Calculated properties

Ca4LaIn5 (P4/mmm, tetragonal) was studied in r²SCAN, where its ρ × λ (worst axis) equals 19.4 ×10⁻¹⁶ Ω m². Mn3VO8 (Cmc21) was studied in r2SCAN+U shifted to the HSE06 gap, where its static refractive index n(0) equals 2.59, its high-frequency relative permittivity equals 6.69, its n at 589 nm equals 2.87, its Δn(λ → ∞) equals 0.140, its double refraction for 589 nm light equals 0.298 and its direct absorption onset at α = 1 μm⁻¹ equals 2.29 eV. Within r2SCAN+rVV10, antimony-121 Mössbauer spectra of TaMoSb (P4/nmm, tetragonal) is found to have an isomeric shift of Sb referred to InSb of -1.27 mm/s, a quadrupolar coupling constant at the Sb nucleus of 5.45 mm/s, an EFG tensor eigenvalue Vzz for Sb of -12.4 ×10²¹ V/m² and an EFG asymmetry parameter η at the Sb site of 0.00. Sr4Ga3Al (Pmm2, orthorhombic) was studied in r²SCAN, where its Ga–Ga nearest-neighbor distance equals 2.59 Å, its shortest Ga–Al distance equals 2.60 Å, its shortest Sr–Ga distance equals 3.35 Å and its shortest Sr–Al distance equals 3.38 Å. Ba3NiRu2O9 (P6_3/mmc, hexagonal) was studied in r2SCAN+U, where its conduction-band density-of-states effective mass equals 7.5 m₀, its effective density of states for electrons at T = 300 K equals 5.2e+20 cm⁻³, its ΔE to next CB (same spin) equals 0.00 eV, its mh equals 6.3 m₀, its DOS effective mass m*_DOS (holes) equals 10 m₀ and its VB effective density of states at 300 K equals 8.1e+20 cm⁻³. CuZn(SeO3)2 (P2_1/c, monoclinic) was studied in r²SCAN, where its band gap pressure coefficient equals -64.5 meV/GPa, its calculated volume deformation potential of the band gap aV equals 4.10 eV, its calculated hydrostatic deformation potential of the lowest direct gap (dE/d ln V) equals 4.11 eV, its d ln μ/d ln V of the magnetic moment μ equals 0.09 and its K equals 63.6 GPa. Mn15SnO24 (R-3, rhombohedral) was studied in r2SCAN+U, where its 3d orbital population per Mn atom (occupied states) equals 4.9, its centre of gravity of the occupied Mn 3d states with respect to the Fermi energy equals -4.51 eV, its 5s orbital population per Sn atom (occupied states) equals 0.6, its centre of gravity of the occupied Sn 5s states with respect to the Fermi energy equals -8.52 eV, its 5p orbital population per Sn atom (occupied states) equals 0.9 and its centre of gravity of the occupied Sn 5p states with respect to the Fermi energy equals -6.25 eV. Within r²SCAN, SrZn2Si2 (P4/nmm, tetragonal) is found to have an average interband contribution to Im(ε) in the 800–2500 nm range of 16. FeRhSbO6 (P-31c) was studied in r2SCAN+U, where its partial DOS of Fe 3d states at EF per eV and Fe atom equals 0.037, its partial DOS of Rh 4d states at EF per eV and Rh atom equals 1.08, its partial DOS of Sb 5s states at EF per eV and Sb atom equals 0.012, its partial DOS of Sb 5p states at EF per eV and Sb atom equals 0.014 and its partial DOS of O 2p states at EF per eV and O atom equals 0.17. MgPd2Zn2 (C2/m, monoclinic) was studied in r²SCAN, where its partial DOS of Pd 4d states at EF per eV and Pd atom equals 0.11 and its partial DOS of Zn 3d states at EF per eV and Zn atom equals 0.005. Within r2SCAN+rVV10, Y3HfSb4 (P2/c, monoclinic) is found to have a ρ × λ (worst axis) of 28.6 ×10⁻¹⁶ Ω m². Within r²SCAN, Fr2In(IO3)6 (R-3, rhombohedral) is found to have a formation enthalpy of -0.65 eV atom⁻¹. Bi3GaS6 (Cmc2_1, orthorhombic) was studied in HSE06, where its calculated lowest direct bandgap equals 2.30 eV, its calculated E_gap with SO coupling equals 1.51 eV and its calculated smallest direct gap including spin–orbit coupling (SOC) equals 1.63 eV. Pr2WN4 (Fddd, orthorhombic) was studied in r²SCAN, where its hole mass along the b-axis equals 1.4 m₀, its c-axis hole mass mh,c equals 1.4 m₀ and its hole effective mass along a equals 1.5 m₀. NdAu2Ge2 (I4/mmm) was studied in r²SCAN, where its 4p orbital population per Ge atom (occupied states) equals 3.1 and its centre of gravity of the occupied Ge 4p states with respect to the Fermi energy equals -3.97 eV. C26H22Cu3N8O10 (P-1) was studied in r2SCAN+rVV10, where its C44 equals 3.4 GPa, its C55 equals 11.8 GPa, its C66 equals 11.5 GPa, its C14 equals -2.3 GPa, its C15 equals 19.3 GPa and its C16 equals -7.6 GPa. Ag3Au2In2 (C2/m, monoclinic) was studied in r²SCAN, where its optical dielectric constant (real part, 633 nm) equals -23 and its imaginary part of the dielectric function at 633 nm equals 17. Within r²SCAN, Zr4Ni2Ga5 (P2/m, monoclinic) is found to have a 4d orbital population per Zr atom (occupied states) of 3.1, a centre of gravity of the occupied Zr 4d states with respect to the Fermi energy of -2.24 eV, a 3d orbital population per Ni atom (occupied states) of 8.8, a centre of gravity of the occupied Ni 3d states with respect to the Fermi energy of -2.47 eV, a 4s orbital population per Ga atom (occupied states) of 1.1 and a centre of gravity of the occupied Ga 4s states with respect to the Fermi energy of -6.62 eV. Within r²SCAN, Nb4SiC2S (P-6m2) is found to have a plasma energy ħω_p of 4.55 eV, an RMS Fermi velocity of 5.12 ×10⁵ m/s, a bulk resistivity × electron mean free path of 13.2 ×10⁻¹⁶ Ω m², a lowest plasma frequency ωp of 4.25 eV, a Drude plasma energy (maximum over directions) of 4.69 eV and a product of bulk resistivity and mean free path (ρ0λ) along the optimal axis of 12.8 ×10⁻¹⁶ Ω m². When CdSe (P63mc) is measured, the refractive index is 2.45 (single crystal, in the basal plane) and the refractive index is 2.56 (single crystal, at 1060 nm, along c, 293 K). Within r2SCAN+rVV10 shifted to the HSE06 gap, cadmium selenide (P4_2/mnm, tetragonal) is found to have a real part of the refractive index at 589 nm with the electric field perpendicular to c of 2.62 and a c-axis refractive index at 589 nm of 2.69. K3TlBe2F8 (P-3m1, trigonal) was studied in r2SCAN shifted to the HSE06 gap, where its direct absorption onset at α = 1 μm⁻¹ equals 5.81 eV, its calculated excess of the optical onset over the energy gap equals 0.02 eV, its direct absorption onset at α = 10 μm⁻¹ equals 5.84 eV, its absorption coefficient at 589 nm from direct transitions equals 0.00 per μm and its photovoltaic efficiency limit of a 0.5 μm film from direct optical transitions equals 0.0 %. Within r²SCAN, ZrRhZnIn (F-43m) is found to have a partial DOS of Zr 4d states at EF per eV and Zr atom of 0.73, a partial DOS of Rh 4d states at EF per eV and Rh atom of 0.42, a partial DOS of Zn 3d states at EF per eV and Zn atom of 0.016, a partial DOS of In 5s states at EF per eV and In atom of 0.008 and a partial DOS of In 5p states at EF per eV and In atom of 0.23. Within r²SCAN, Mg2CuAl (P6_3/mmc, hexagonal) is found to have a formation enthalpy of -0.08 eV atom⁻¹. PrIr3B2 (P6/mmm, hexagonal) was studied in r²SCAN, where its plasma energy ħω_p equals 4.15 eV, its RMS Fermi velocity equals 4.80 ×10⁵ m/s, its bulk resistivity × electron mean free path equals 15.2 ×10⁻¹⁶ Ω m², its lowest plasma frequency ωp equals 3.57 eV, its Drude plasma energy (maximum over directions) equals 5.11 eV and its product of bulk resistivity and mean free path (ρ0λ) along the optimal axis equals 9.32 ×10⁻¹⁶ Ω m². Ca3Al2N4 (C2/m, monoclinic) was studied in r²SCAN, where its hole mass along the b-axis equals 0.49 m₀, its effective mass of holes at 5° to the a-axis equals 3.5 m₀ and its hole effective mass at 5° from the normal to the ab plane equals 36 m₀. Hf6WSb2 (P-62m) was studied in r²SCAN, where its R at λ = 450 nm equals 51 %, its R at λ = 550 nm equals 53 %, its R at λ = 633 nm equals 54 % and its R at λ = 650 nm equals 55 %. YCu11Si (C2/m, monoclinic) was studied in r²SCAN, where its plasma energy ħω_p equals 4.82 eV, its RMS Fermi velocity equals 5.79 ×10⁵ m/s, its bulk resistivity × electron mean free path equals 13.1 ×10⁻¹⁶ Ω m², its lowest plasma frequency ωp equals 4.36 eV, its Drude plasma energy (maximum over directions) equals 5.17 eV and its product of bulk resistivity and mean free path (ρ0λ) along the optimal axis equals 11.7 ×10⁻¹⁶ Ω m². Within r2SCAN+rVV10, Ba5Sb2O2 (P4/mmm, tetragonal) is found to have a C11 of 61.2 GPa, a C12 of 48.5 GPa, a C13 of 22.6 GPa, a C33 of 71.8 GPa, a C44 of 17.1 GPa and a C66 of 31.8 GPa. Within r²SCAN, W3Ru3Ir2 (Pmmm, orthorhombic) is found to have an imaginary part of the interband dielectric function at 0.5 eV of 110, an imaginary part of the interband dielectric function at 0.75 eV of 82, an imaginary part of the interband dielectric function at 1 eV of 61, an imaginary part of the interband dielectric function at 1.25 eV of 47, an imaginary part of the interband dielectric function at 1.5 eV of 37 and an imaginary part of the interband dielectric function at 2 eV of 37. Within r²SCAN, TaMnNi4 (F-43m, cubic) is found to have an absolute local spin moment on Ta including SOC of 0.22 Bohr magnetons, an absolute local spin moment on Mn including SOC of 3.74 Bohr magnetons, an absolute local spin moment on Ni including SOC of 0.34 Bohr magnetons and a total spin magnetic moment with spin-orbit coupling of 4.49 μB per formula unit. CdC4O4·2H2O (P2_1/c, monoclinic) was studied in r2SCAN+rVV10 shifted to the HSE06 gap, where its direct absorption onset at α = 1 μm⁻¹ equals 4.29 eV, its calculated excess of the optical onset over the energy gap equals 0.18 eV, its direct absorption onset at α = 10 μm⁻¹ equals 4.46 eV, its absorption coefficient at 589 nm from direct transitions equals 0.00 per μm and its photovoltaic efficiency limit of a 0.5 μm film from direct optical transitions equals 0.0 %. CrBrCl2 (C2/m, monoclinic) was studied in r2SCAN+U+rVV10, where its absolute value of eQV_zz/h at the bromine nucleus equals 221 MHz, its highest Br NQR frequency equals 111 MHz, its EFG tensor eigenvalue Vzz for Cl equals -12.8 ×10²¹ V/m², its EFG asymmetry parameter η at the Cl site equals 0.38, its absolute value of eQV_zz/h at the chlorine nucleus equals 25.3 MHz and its highest Cl NQR frequency equals 13.0 MHz.